Simulation summary

Formula, Space group, Case, Method, Remark, Result
dinickel silicide, #62, "Mn impurity, chemical potentials bounded by the elemental phases or spontaneous vacancy formation, competing compounds not considered", RPBE on r²SCAN geometries, the same calculation in r2SCAN missed its lab check, "activation energy for Ni-vacancy-mediated diffusion at equilibrium under Ni-rich conditions, referenced to the most stable site 3.16 eV; activation energy for Ni-vacancy-mediated diffusion at equilibrium under Si-rich conditions, referenced to the most stable site 1.51 eV"
Ni₂Al₃, #164, "Bi impurity, chemical potentials bounded by the elemental phases or spontaneous vacancy formation, competing compounds not considered", PBEsol on r²SCAN geometries, the same calculation in r2SCAN missed its lab check; this route is in doubt, "activation energy for Ni-vacancy-mediated diffusion at equilibrium under Ni-rich conditions, referenced to the most stable site 6.87 eV; activation energy for Al-vacancy-mediated diffusion at equilibrium under Ni-rich conditions, referenced to the most stable site 2.57 eV; activation energy for Ni-vacancy-mediated diffusion at equilibrium under Al-rich conditions, referenced to the most stable site 2.73 eV; activation energy for Al-vacancy-mediated diffusion at equilibrium under Al-rich conditions, referenced to the most stable site 3.60 eV"
nickel disilicide, #225, "Cr impurity, chemical potentials bounded by the elemental phases or spontaneous vacancy formation, competing compounds not considered", r²SCAN, this method missed its lab check, "activation energy for Ni-vacancy-mediated diffusion at equilibrium under Ni-rich conditions, referenced to the most stable site 5.48 eV; activation energy for Ni-vacancy-mediated diffusion at equilibrium under Si-rich conditions, referenced to the most stable site 4.85 eV"
nickel monoaluminide, #221, "Ir impurity, chemical potentials bounded by the elemental phases or spontaneous vacancy formation, competing compounds not considered", PBEsol on r²SCAN geometries, the same calculation in r2SCAN missed its lab check, "activation energy for Ni-vacancy-mediated diffusion at equilibrium under Ni-rich conditions, referenced to the most stable site 4.42 eV; activation energy for Ni-vacancy-mediated diffusion at equilibrium under Al-rich conditions, referenced to the most stable site 3.30 eV"